| Formula | Symmetry | Case | Method | Seebeck coefficient at 300 K (doping 1e+18 per cm³) [μV/K] | Seebeck coefficient at 300 K (doping 1e+19 per cm³) [μV/K] | Seebeck coefficient at 300 K (doping 1e+20 per cm³) [μV/K] | Seebeck coefficient at 300 K (doping 1e+21 per cm³) [μV/K] |
|---|---|---|---|---|---|---|---|
| WO2Cl2 | Pmc21 | electrons | r2SCAN+SOC | -532 | -334 | -141 | -19 |